polar orthorhombic (Pca21) ZrO2 with Ga on 6.25% of the cation sites and compensating vacancies on 1.56% of the O sites (clamped to the polar phase's (001) plane at +2% biaxial strain, in its own lowest orientation, one quasi-random Zr30Ga2O63 cell) was studied in DFT-LDA (remark: not checked against measurements), where its ΔE vs. polar Pca21 film equals -10.1 meV per formula unit.

Within HSE06 (partly with r²SCAN force constants) + T-matrix and Boltzmann transport, Ru on Si's site in 4H-SiC (P63mc) (4H polytype, hexagonal (h) Si site, charge +1, 1 unpaired electron, no free-carrier scattering, 1e20 defects/cm³, 300 K, relaxation-time approximation) (remark: the same calculation in r2SCAN missed its lab check on dopants that give free carriers; the defect's scattering is probably a little low; leaves out scattering by the defect's spin or reorientation; rough, as its electronic state depends on the k-points; the force constants are rough) is found to have a 50% accumulation frequency of the lattice thermal conductivity of 2.6 THz and a cutoff phonon mean free path for 50% accumulation of κ_lat of 1500 nm.